First-principles data

r2SCAN+rVV10 predicts that ClF3 adsorbed on Si(111)-(1×1)-H with monolayer H termination of the top Si atoms (molecularly adsorbed at 0.87 per nm²) (remark: at best metastable, as a reacted form is lower in r2SCAN+rVV10) has a shortest bond from adsorbate Cl to surface H of 1.96 Å and a largest change in Cl-F bond length on adsorption of 0.051 Å.